Q: What does r²SCAN with HSE06 band edges give for a germanium dopant on a silicon site in α-silicon nitride (on the 6c site with 4 N neighbours at a mean 1.74 Å, in the growth that favours it most, with chemical potentials relative to the elements of 0 eV for Ge and -1.6 eV for Si) (remark: an unsure finite-size correction; not checked against measurements)?
A: The defect formation energy ΔHD,q (q = -3, EF = EV) is 17.76 eV and the defect formation energy ΔHD,q (q = -4, EF = EV) is 23.28 eV.

Q: What does r²SCAN with HSE06 band edges give for a rhenium dopant on a beryllium site in wurtzite beryllia (in the growth that favours it most, with chemical potentials relative to the elements of 0 eV for Re and -3.48 eV for Be) (remark: an unsure finite-size correction; not checked against measurements)?
A: The defect formation energy ΔHD,q (q = +5, EF = EV) is -3.10 eV, the defect formation energy ΔHD,q (q = +4, EF = EV) is -3.15 eV, the defect formation energy ΔHD,q (q = +3, EF = EV) is -2.74 eV, the defect formation energy ΔHD,q (q = +2, EF = EV) is -0.49 eV, the defect formation energy ΔHD,q (q = -3, EF = EV) is 30.51 eV and the defect formation energy ΔHD,q (q = -4, EF = EV) is 39.26 eV.

Task: estimate the r²SCAN with HSE06 band edges result for silicon at an interstitial site in tetragonal InAlP₂ (P-4m2, #115) (in the growth that favours it most, with chemical potentials relative to the elements of 0 eV for Si) (remark: a lower state may be missing; an unsure finite-size correction; not checked against measurements).
Answer: defect formation energy ΔHD,q (q = +3, EF = EV) 1.22 eV

Q: What does r²SCAN+rVV10 with HSE06 band edges give for interstitial O in Ge4SeS3 (P-1) (an ordered alloy, in the growth that favours it most, with chemical potentials relative to the elements of -2.85 eV for O) (remark: a lower state may be missing; not checked against measurements)?
A: The defect formation energy ΔHD,q (q = 0, EF = EV) is 1.44 eV, the defect formation energy ΔHD,q (q = -1, EF = EV) is 2.84 eV, the defect formation energy ΔHD,q (q = -2, EF = EV) is 3.49 eV and the defect formation energy with EF halfway between the VBM and CBM is 1.44 eV.